Simulation summary

PtAg3 (100) surface (space group I4/mmm, no. 139), 4.0 Å slab / WC / workfunction: 4.62 eV
Nb5Bi (space group C2/m, no. 12), Sn on the Bi site, on 1 of 4 sublattice sites / HSE06 (remark: doubtful: it includes the strain energy of another functional's geometry) / substitution energy E_sub: -0.81 eV
V6WO12 (space group R-3, no. 148), neutral native O interstitial, vs. pure elements, 38 atoms/cell / r2SCAN / E_f: -2.33 eV
Nb2RhCo2 (100) surface (space group P4/mbm, no. 127), 13.5 Å slab / PBEsol / surface energy: 2.97 J m-2
Zr2Mo2C3 (space group R3m, no. 160), neutral Mo vacancy defect (3-fold site), vs. pure elements, 28 atoms/cell / r2SCAN / E_f: 2.56 eV
Ag3NO3Se (space group R3c), Sb substituting for Se, 1 in 4 / r²SCAN+rVV10 / substitution energy E_sub: -0.79 eV
NiAsS (space group P213), neutral Ni vacancy, 24-atom cell / PBEsol / density of electronic states g(E) within roughly 0.4 eV on either side of the Fermi level: 0.408 states/eV per atom
Co3CuAl4 (110) surface (space group P2/m, no. 10), 9.2 Å slab / MACE-MPA-0 (machine-learned potential) / surface energy: 1.79 J m-2
SnClBr (space group Pnma, no. 62), neutral Br vacancy defect, 24 atoms/cell / LDA / total magnetization of the cell: 1 μB / largest atomic spin magnetic moment: 0.348 μB
SnPt3S8 (space group P2/m, no. 10), two-dimensional crystal, 1L nanosheet / LDA / electron affinity (EA): 4.99 eV
Ba5Mg4Ga (110) surface (space group P4/mmm, no. 123), 8.8 Å slab / PET-OMAD-S (machine-learned potential) / surface energy: 0.33 J m-2
CuSiO3 (space group Pmma), Cd substituting for Cu, 1 in 8 / optB88-vdW+U (remark: not the ground state) / total magnetization of the cell: 7 μB / largest atomic spin magnetic moment: 0.734 μB
Bi3SeS3 (010) surface (space group P21/m, no. 11), 3.8 Å slab / HSE06 (remark: doubtful) / density of electronic states g(E) within roughly 0.2 eV on either side of the Fermi level: 0.254 states/eV per atom
Sb2Te3, Pb on the Sb site in a sheet, with 25% lead / PBEsol / workfunction: 5.07 eV
Sr2LaRh (space group R3m), (11-20) surface, 4.1 Å film / HSE03 (remark: doubtful: it includes the strain energy of another functional's geometry) / surface energy: 0.39 J m-2
Sn5Si3C4Ge4 (space group Cm, no. 8) / PET-MAD-S 1.6 (machine-learned potential) / K0: 93 GPa
SnGe2Si2 (space group Imm2, no. 44), neutral Ge-on-Sn antisite defect (site 2 of 2), vs. pure elements, 30 atoms/cell / HSE06 (remark: doubtful: it includes the strain energy of another functional's geometry) / E_f: -0.26 eV
Ga3AlAs2Sb2 (space group Pm, no. 6), neutral Al-on-Sb antisite defect (next to 4 Ga), vs. pure elements, 32 atoms/cell / PBEsol / E_f: 1.47 eV
HgZn2S2Te (100) surface (space group Imm2, no. 44), 4.0 Å slab / HISS+SOC / calculated Eg (direct): 3.269 eV
WAlO4 (space group Cmmm), In substituting for W, 1 in 4 / r2SCAN / lattice constant a: 6.355 Å / lattice parameter b: 6.545 Å / c: 2.965 Å / mean distance between the dopant and its 6 nearest neighbours: 2.125 Å / relative change in volume per atom: 3.435 %
Hf2Pt2AlSb (space group I-42d, no. 122) / MACE-MPA-0+D3(BJ) (machine-learned potential) / K0: 162 GPa
Sc3NiAu2 (space group P4/mmm, no. 123) / optPBE-vdW / density of electronic states g(E) within roughly 0.4 eV on either side of the Fermi level: 0.837 states/eV per atom
HfRhPtIn (space group I-4m2, no. 119) / LDA / calculated bandgap: 0.00 eV
Co2NiCuAl4 (space group Amm2, no. 38), In on the Al site (site 1 of 2), on 1 of 16 sublattice sites / HISS / density of electronic states g(E) within roughly 0.4 eV on either side of the Fermi level: 0.209 states/eV per atom
Mg14AlSn (space group P312, no. 149), neutral Mg vacancy defect (next to 1 Al, 10 Mg and 1 Sn), 48 atoms/cell / r2SCAN / average outward displacement of the defect's nearest neighbors: -0.035 Å / greatest distance moved by any host atom: 0.116 Å
Pd3Te2, slab cut parallel to the (010) plane, ~11 Å thick, outermost Te replaced by S / PBEsol / workfunction: 4.97 eV
MnTe2 (space group Cmcm, no. 63), Al on the Mn site, on 1 of 8 sublattice sites / rVV10 / substitution energy E_sub: 0.35 eV
BaAu2Ga2 (space group P4/nmm), neutral Ba vacancy, 40-atom cell / OFR2 / density of electronic states g(E) within roughly 0.4 eV on either side of the Fermi level: 0.529 states/eV per atom
Pb4Se3Te (100) surface (space group Imm2, no. 44), 9.3 Å slab / PBEsol / electron affinity (EA): 3.91 eV
Fe3Ni5 (space group R3m, no. 160) / PBEsol / volume: 10.7 Å³/atom
Sr6MgAg (space group I4/mmm), (100) surface, 11.4 Å film / HSE06 (remark: doubtful: it includes the strain energy of another functional's geometry) / surface energy: 0.37 J m-2
Zr5Te4 (space group I4/m, no. 87) / SG4 / density of electronic states g(E) within roughly 0.2 eV on either side of the Fermi level: 0.634 states/eV per atom